- SrSc2SiO6 (P-1): r2SCAN magnetization M 0.00 μ_B/atom
- NaBe3AlC2H2 (P6_3mc): r2SCAN magnetization M 0.00 μ_B/atom
- CaNdNi6 (R-3m): r2SCAN (remark: 4f moments left out; the magnetic order is undecided) magnetization M 0.19 μ_B/atom
- Co3MnSe4 (P4/nmm): r²SCAN+rVV10 magnetization M 0.00 μ_B/atom
- Cu3SiO3 (P222_1): r2SCAN magnetization M 0.00 μ_B/atom
- Ti2Se5 (P-3m1): r²SCAN+rVV10 magnetization M 0.00 μ_B/atom
- CuMgAlTe3 (P21): r²SCAN+rVV10 magnetization M 0.00 μ_B/atom
- Ga4Bi3Sb (P-43m): r²SCAN+rVV10 magnetization M 0.00 μ_B/atom